Formula, Symmetry, Functional, Result
CsMoF5, C2/c, r²SCAN+U, average Bader charge of Cs 0.95 e; average Bader charge of Mo 2.63 e; average Bader charge of F -0.72 e
Cu2Ag2Au5, C2/m, r2SCAN, average Bader charge of Cu 0.37 e; average Bader charge of Ag 0.18 e; average Bader charge of Au -0.22 e
LaNi4Al8, I4/mmm, r2SCAN, average Bader charge of La 1.19 e; average Bader charge of Ni -1.84 e; average Bader charge of Al 0.77 e
RbMnCl2F, P4/mmm, r²SCAN+U, average Bader charge of Rb 0.87 e; average Bader charge of Mn 1.55 e; average Bader charge of Cl -0.79 e; average Bader charge of F -0.83 e
Y4Co3Al16, P4/mmm, r2SCAN, average Bader charge of Y 1.37 e; average Bader charge of Co -3.58 e; average Bader charge of Al 0.33 e
La2RuPt3As4, P-4m2, r2SCAN, average Bader charge of La 1.64 e; average Bader charge of Ru -0.24 e; average Bader charge of Pt -0.83 e; average Bader charge of As -0.14 e
CrPo2, Pnnm, r²SCAN+rVV10, average Bader charge of Cr 0.82 e; average Bader charge of Po -0.41 e
C4H8MnN2O6, C2/c, r²SCAN+U+rVV10, average Bader charge of N -1.36 e; average Bader charge of H 0.30 e; average Bader charge of Mn 1.61 e; average Bader charge of C 1.63 e; average Bader charge of O -1.30 e
La4CTe, C2/c, r2SCAN, average Bader charge of La 0.89 e; average Bader charge of C -2.02 e; average Bader charge of Te -1.56 e
C8H19N2O2PS2, P-1, r²SCAN+rVV10, average Bader charge of C 0.24 e; average Bader charge of H 0.08 e; average Bader charge of P 3.34 e; average Bader charge of O -1.37 e; average Bader charge of N -1.45 e; average Bader charge of S -0.57 e
SrCaMg, I4mm, r2SCAN, average Bader charge of Sr 1.03 e; average Bader charge of Ca 0.75 e; average Bader charge of Mg -1.78 e
C24H38Br2NiO2P2, P-1, r²SCAN+rVV10, average Bader charge of Ni 0.44 e; average Bader charge of H 0.03 e; average Bader charge of C -0.06 e; average Bader charge of P 1.87 e; average Bader charge of O -1.38 e; average Bader charge of Br -0.50 e
SrLaFeVO6, P1, r²SCAN+U, average Bader charge of Sr 1.62 e; average Bader charge of La 2.16 e; average Bader charge of Fe 1.91 e; average Bader charge of V 2.20 e; average Bader charge of O -1.32 e
Y10Sn3As3, P-62m, r2SCAN, average Bader charge of Y 1.36 e; average Bader charge of Sn -2.29 e; average Bader charge of As -2.08 e
Cs3RbF, P21/c, r²SCAN+rVV10, average Bader charge of Cs 0.53 e; average Bader charge of Rb -0.68 e; average Bader charge of F -0.90 e
Mn3Pd12Sb, P4/mmm, r2SCAN, average Bader charge of Mn 0.97 e; average Bader charge of Pd -0.30 e; average Bader charge of Sb 0.69 e
Ba2TiSe2S2, I4/mmm, r²SCAN+rVV10, average Bader charge of Ba 1.48 e; average Bader charge of Ti 1.84 e; average Bader charge of Se -1.23 e; average Bader charge of S -1.17 e
V5Mn4P4, I4/m, r2SCAN, average Bader charge of V 0.99 e; average Bader charge of Mn 0.28 e; average Bader charge of P -1.52 e
Rh2Zn4GeSi, P-6m2, r2SCAN, average Bader charge of Rh -1.14 e; average Bader charge of Zn 0.38 e; average Bader charge of Ge 0.20 e; average Bader charge of Si 0.55 e
La8Mg, I4/mmm, r2SCAN, average Bader charge of La 0.06 e; average Bader charge of Mg -0.48 e
CrRhGeO6, P42nm, r²SCAN+U, average Bader charge of Cr 2.06 e; average Bader charge of Rh 1.76 e; average Bader charge of Ge 2.56 e; average Bader charge of O -1.06 e
Sc3BSb, Pm-3m, r2SCAN, average Bader charge of Sc 1.48 e; average Bader charge of B -2.47 e; average Bader charge of Sb -1.97 e
NaPuO(AsO4), C2/c, r²SCAN+U, average Bader charge of Na 0.91 e; average Bader charge of Pu 2.53 e; average Bader charge of As 2.84 e; average Bader charge of O -1.25 e
PdIrTe6, R-3, r²SCAN+rVV10, average Bader charge of Pd -0.20 e; average Bader charge of Ir -0.44 e; average Bader charge of Te 0.11 e